1. silver tetrachlorogallate (AgGaCl4) (P-42c, no. 112): r2SCAN+D4 V/N 28 Å³/atom
2. zirconium silicon telluride (ZrSiTe) (P-3m1, no. 164): rev-vdW-DF2 magnetic moment 0.0 Bohr magnetons per atom
3. LaTh2 (P-3m1): anisotropic Eliashberg theory in r2SCAN anisotropic Eliashberg T_c (r2SCAN) 8.2 K
4. TiCu2Rb2Se4 (P42/nnm, no. 134): r2SCAN+rVV10 V/N 25 Å³/atom
5. NpMgO4 (Cmmm, no. 65): DFT (r2SCAN) calculated minimum direct band gap 1.45 eV
6. CaGe3Te4 (R3m): r2SCAN+rVV10 CBM effective mass 0.26 m_0
7. Y7Ru2N4 (I4/mmm): r2SCAN+rVV10 D_calc 6.52 g/cm³, decomposition energy (negative if stable) 14 meV/atom, cohesive energy per atom 6.20 eV/atom, Fermi-level density of states 0.30 per eV per atom
8. KGaSbH (P3m1), temperature: 600, bands: hse06, carriers: electrons, doping: 19: perturbation theory (r2SCAN) clamped-ion permittivity ε_∞ used for AMSET transport calculations 8.0
9. V2BaTl2Rb2O8 (R-3m, no. 166): r2SCAN+rVV10 V/N 18 Å³/atom
10. ZnBa2As2 (Ibam, no. 72): an independent-particle absorption spectrum (r2SCAN+rVV10, shifted to HSE06's gap) (remark: by direct transitions alone, 0.23 eV above the indirect gap) photon energy at which the absorption coefficient reaches 1 μm⁻¹ 1.40 eV
11. ThPtSn (F-43m): DFT (r2SCAN) V/N 26 Å³/atom
12. Sc2HfSe4 (C2/m): r2SCAN+rVV10 −ε′/ε″ (633 nm) 0.00, reflectivity at 633 nm 22 %, luminous transmittance in daylight (200 nm film) 4 %, polarization-dependent reflectance difference (633 nm) 8 points